Simulation summary

Crystal  Symmetry  Method  Reciprocal of the direction-averaged inverse hole effective mass [m_e]
Tl₂InN₃O₆  C2  hybrid DFT (HSE06)  1.923